According to B2GP-PLYP-D3(BJ)//ωB97X-D3(BJ), gaseous AsH2(NEt2) (name: (diethylamino)arsine) (remark: not checked against measurements) has a vertical ionization energy of 8.22 eV.
According to CCSD(T)//ωB97X-D3(BJ), gaseous SiCl2(OMe) (name: dichloro(methoxo)silicon) (remark: not checked against measurements) has a vertical ionization energy of 8.60 eV, an adiabatic ionization energy of 7.21 eV, a vertical electron affinity of 1.43 eV, an adiabatic electron affinity of 2.57 eV and an anion vertical detachment energy of 3.53 eV.
According to ωB97M-V//ωB97X-D3(BJ), gaseous ZnEt(NMe2) (name: (dimethylamido)(ethyl)zinc) (remark: not checked against measurements) has a vertical ionization energy of 7.49 eV.
According to PBE0-D3(BJ)//ωB97X-D3(BJ), gaseous VH (name: vanadium monohydride) (remark: not checked against measurements) has a vertical ionization energy of 7.13 eV, an adiabatic ionization energy of 7.13 eV, a vertical electron affinity of 0.42 eV, an adiabatic electron affinity of 0.45 eV and an anion vertical detachment energy of 0.47 eV.
According to r²SCAN-D4//ωB97X-D3(BJ), gaseous SnMe2(SiH3) (name: dimethyl(silyl)tin) (remark: not checked against measurements) has a vertical ionization energy of 7.29 eV, an adiabatic ionization energy of 6.52 eV, a vertical electron affinity of 1.09 eV, an adiabatic electron affinity of 1.86 eV and an anion vertical detachment energy of 2.29 eV.
According to r²SCAN-D4//ωB97X-D3(BJ), gaseous Mg(allyl)2 (name: bis(allyl)magnesium) (remark: not checked against measurements) has a vertical ionization energy of 7.27 eV, an adiabatic ionization energy of 7.08 eV, an adiabatic electron affinity (the anion is rearranged) of 0.31 eV and an anion vertical detachment energy (the anion is rearranged) of 1.23 eV.
At the PBE0-D3(BJ)//ωB97X-D3(BJ) level, gaseous SnMe3(O2CH) (name: (formato)trimethyltin) (remark: not checked against measurements) shows a vertical ionization energy of 9.58 eV, an adiabatic ionization energy of 8.48 eV, an adiabatic electron affinity (the anion is rearranged) of 0.09 eV and an anion vertical detachment energy (the anion is rearranged) of 1.95 eV.
At the r²SCAN-D4//ωB97X-D3(BJ) level, gaseous TiOBr2 (name: dibromooxotitanium) (remark: not checked against measurements) shows a vertical ionization energy of 10.43 eV, an adiabatic ionization energy of 10.15 eV, a vertical electron affinity of 2.26 eV, an adiabatic electron affinity of 2.53 eV and an anion vertical detachment energy of 2.74 eV.
At the ωB97M-V//ωB97X-D3(BJ) level, gaseous B(allyl)Me2 (name: (allyl)dimethylborane) (remark: not checked against measurements) shows a vertical ionization energy of 9.19 eV and an adiabatic ionization energy of 8.60 eV.
At the r²SCAN-D4//ωB97X-D3(BJ) level, gaseous CrO2Br2 (name: dibromodioxochromium) (remark: not checked against measurements; the double hybrid and the other functionals disagree) shows a vertical ionization energy of 10.79 eV, an adiabatic ionization energy (the cation is rearranged) of 11.11 eV, a vertical electron affinity of 3.02 eV, an adiabatic electron affinity of 3.54 eV and an anion vertical detachment energy of 3.76 eV.
According to r²SCAN-D4//ωB97X-D3(BJ), gaseous Mg(tBu)Cl (name: (tert-butyl)chloromagnesium) (remark: not checked against measurements) has a vertical ionization energy of 8.10 eV, an adiabatic ionization energy of 7.33 eV, a vertical electron affinity of 0.19 eV, an adiabatic electron affinity of 0.86 eV and an anion vertical detachment energy of 1.35 eV.
At the r²SCAN-D4//ωB97X-D3(BJ) level, gaseous LaH3 (name: lanthanum trihydride) (remark: not checked against measurements) shows a vertical ionization energy of 8.60 eV, an adiabatic ionization energy (the cation is rearranged) of 6.47 eV, a vertical electron affinity of 0.85 eV, an adiabatic electron affinity of 0.91 eV and an anion vertical detachment energy of 0.99 eV.
According to B2GP-PLYP-D3(BJ)//ωB97X-D3(BJ), gaseous RuO2F2 (name: difluorodioxoruthenium) (remark: not checked against measurements; spin-contaminated) has a vertical ionization energy of 11.98 eV and an adiabatic ionization energy of 11.14 eV.
At the r²SCAN-D4//ωB97X-D3(BJ) level, gaseous CdF (name: cadmium monofluoride) (remark: not checked against measurements) shows a vertical ionization energy of 9.23 eV, an adiabatic ionization energy of 9.15 eV, a vertical electron affinity of 1.92 eV, an adiabatic electron affinity of 2.05 eV and an anion vertical detachment energy of 2.26 eV.
At the CCSD(T)//ωB97X-D3(BJ) level, gaseous SnMe3(vinyl) (name: trimethyl(vinyl)tin) (remark: not checked against measurements) shows a vertical ionization energy of 9.52 eV and an adiabatic ionization energy of 8.65 eV.
At the r²SCAN-D4//ωB97X-D3(BJ) level, gaseous Mo(CO)4(N2) (name: tetracarbonyl(dinitrogen)molybdenum) shows a vertical ionization energy of 8.47 eV.